formula & case & functional & remark & result \\
\hline
the reaction CHNH2* → CNH2* + H* on Al/Cu-terminated θ-CuAl2(101) & - & rev-vdW-DF2 & this method missed its lab check & reaction barrier measured from the adsorbed reactant 1.19 eV \\
reaction Ti(N(CH3)2)2Cl2* → Ti(CH3NCH2)(N(CH3)2)Cl2* + H* on Si/Ti-terminated Ti5Si3(0001) & - & r²SCAN+rVV10//rev-vdW-DF2 & the same calculation in rev-vdW-DF2 missed its lab check; run without spin, with rev-vdW-DF2's change with spin added; the program warned about an electronic state; the barrier may be far too high, as the path may not begin at the reactant's lowest pose; it probably has a faster way to split & reaction barrier measured from the adsorbed reactant 0.60 eV; E$_a$,app (from the gas-phase reactant) -3.08 eV \\
reaction Rh(acac)(cod)* → Rh(cod)* + acac* on Rh(111) precovered with 5.7 CO per nm² & 1.57 nm² cell, acac: acetylacetonate, cod: 1,5-cyclooctadiene & RPBE//rev-vdW-DF2 & DFT didn't follow the whole path; the reactant is unbound in this method, so this means little & reaction barrier measured from the adsorbed reactant 0.15 eV \\
dissociation of adsorbed SiH$_3$Cl into adsorbed SiH$_3$ and adsorbed Cl on Ni-terminated δ-Ni$_2$Si(100), axes ordered b < a < c, at a PF$_3$ precoverage of 2.9 nm⁻² & 1.05 nm² cell & RPBE//rev-vdW-DF2 & an adsorbed state may be short-lived; it may split as it lands; the barrier may be too high, as the path starts above the reactants' lowest state; the layer rearranges into a higher form than its reference, and a lower one may exist & reaction barrier measured from the adsorbed reactant 0.96 eV \\